First-principles data

| Crystal | Symmetry | Case | Theory | Remark | Result |
|---|---|---|---|---|---|
| theta-aluminum oxide | - | Hf(i), at the global minimum of its migration energy profile | DFT (PBEsol) | depends on the cell's size; a rival form or path lies close; not checked against measurements | relaxation volume at charge +2, Fermi level at the top of the valence band 27.5 Å^3; trace of the relaxation volume tensor for q = +2, EF at the CBM 41.9 Å^3 |
| diamond cubic silicon | Fd-3m, no. 227 | Au(Si)-Se(Si) associate, lowest-energy configuration for each charge state | HSE06 hybrid DFT | - | relaxation volume at charge -1, Fermi level at the top of the valence band 7.9 Å^3; trace of the relaxation volume tensor for q = -1, EF at the CBM 10.8 Å^3; strain derivative of the defect formation energy, dE_f/dε, for biaxial tension in the (001) plane, q = -1, EF at the VBM -61 meV/%; strain derivative of the defect formation energy for uniaxial stress along [110] (tensile strain positive), charge state -1, EF at the VBM, minimum over defect orientations -33 meV/%; max. dE_f/dε over orientations (uniaxial stress ∥ [110], tensile ε > 0, q = -1, EF = E_VBM) -24 meV/% |
| periclase (magnesium oxide) | - | Sc(Mg)-v(O) associate, lowest-energy configuration for each charge state | DD-r2SCAN | not checked against measurements | relaxation volume at charge +1, Fermi level at the top of the valence band 6.3 Å^3; trace of the relaxation volume tensor for q = +1, EF at the CBM 16.6 Å^3; min. slope of formation energy vs. (001) biaxial tensile strain across orientational variants of the defect, q = +1, EF = VBM -102 meV/%; largest (most positive) strain derivative of the formation energy among defect orientations, (001) biaxial tension, charge state +1, Fermi level at the valence band maximum -94 meV/%; strain derivative of the defect formation energy for uniaxial stress along [110] (tensile strain positive), charge state +1, EF at the VBM, minimum over defect orientations -48 meV/%; max. dE_f/dε over orientations (uniaxial stress ∥ [110], tensile ε > 0, q = +1, EF = E_VBM) -44 meV/% |
| 2H-aluminum nitride | - | Ge(Al)-Sc(Al) associate, lowest-energy configuration for each charge state | r2SCAN meta-GGA | not checked against measurements | relaxation volume at charge +1, Fermi level at the top of the valence band 7.8 Å^3; trace of the relaxation volume tensor for q = +1, EF at the CBM 14.5 Å^3; strain derivative of the defect formation energy, dE_f/dε, for biaxial tension in the (001) plane, q = +1, EF at the VBM -89 meV/%; strain derivative of the defect formation energy for uniaxial stress along [100] (tensile strain positive), charge state +1, EF at the VBM, minimum over defect orientations -40 meV/%; max. dE_f/dε over orientations (uniaxial stress ∥ [100], tensile ε > 0, q = +1, EF = E_VBM) -27 meV/% |
| 4H-silicon carbide | - | Cl-on-C substitution next to a vanadium-on-Si substitution, lowest-energy configuration for each charge state | r2SCAN meta-GGA | the spin is unsure; not checked against measurements | relaxation volume at charge +1, Fermi level at the top of the valence band 15.1 Å^3; trace of the relaxation volume tensor for q = +1, EF at the CBM 15.5 Å^3; strain derivative of the defect formation energy, dE_f/dε, for biaxial tension in the (001) plane, q = +1, EF at the VBM -530 meV/%; strain derivative of the defect formation energy for uniaxial stress along [100] (tensile strain positive), charge state +1, EF at the VBM, minimum over defect orientations -217 meV/%; max. dE_f/dε over orientations (uniaxial stress ∥ [100], tensile ε > 0, q = +1, EF = E_VBM) -203 meV/% |
| HZO (HfZrO4) | Pc, no. 7 | Sc(Hf)-Y(Zr) associate, ordered alloy, lowest-energy configuration for each charge state | DD-r2SCAN | not checked against measurements | relaxation volume ΔV_rel of the 0 charge state 10.8 Å^3; strain derivative of the formation energy in charge state 0 under tensile biaxial strain in the (001) plane -141 meV/%; ∂E_form/∂ε for [100] uniaxial loading with free lateral relaxation, tensile strain positive, charge 0 4 meV/% |
| α-quartz silica | P3221, no. 154 | C(O)-Ga(Si) associate, lowest-energy configuration for each charge state | HSE06 hybrid DFT | not checked against measurements | relaxation volume ΔV_rel of the 0 charge state -7.2 Å^3 |
| 3C-gallium phosphide | - | Ag(Ga), lowest-energy configuration for each charge state | HSE06 hybrid DFT | the spin is unsure; not checked against measurements | relaxation volume ΔV_rel of the 0 charge state 4.7 Å^3; lowest (most negative or least positive) strain derivative of the formation energy among defect orientations, (001) biaxial tension, q = 0 -64 meV/%; max. slope of formation energy vs. (001) biaxial tensile strain across orientational variants of the defect, charge 0 -12 meV/%; strain derivative of the defect formation energy for uniaxial stress along [110] (tensile strain positive), charge state 0, minimum over defect orientations -69 meV/%; dE_f/dε for uniaxial stress ∥ [110] (ε > 0 in tension, q = 0, max. over orientations) 6 meV/% |
| cubic scandia | - | Ca(i), at the global minimum of its migration energy profile | DFT (PBEsol) | not checked against measurements | relaxation volume at charge +2, Fermi level at the top of the valence band 14.0 Å^3; trace of the relaxation volume tensor for q = +2, EF at the CBM 15.9 Å^3 |
| anatase titanium dioxide | - | Ar(i), at the global minimum of its migration energy profile | r2SCAN meta-GGA | a rival form or path lies close; not checked against measurements | relaxation volume ΔV_rel of the 0 charge state 10.8 Å^3 |
| baddeleyite (zirconium dioxide) | - | Si(Zr)-Si(Zr) associate, lowest-energy configuration for each charge state | r2SCAN meta-GGA | not checked against measurements | relaxation volume at charge +1, Fermi level at the top of the valence band -7.4 Å^3; trace of the relaxation volume tensor for q = +1, EF at the CBM -7.3 Å^3 |
| argutite (germania) | - | vanadium-on-Ge substitution, lowest-energy configuration for each charge state | r2SCAN meta-GGA | not checked against measurements | relaxation volume at charge -1, Fermi level at the top of the valence band 4.4 Å^3; trace of the relaxation volume tensor for q = -1, EF at the CBM -3.9 Å^3 |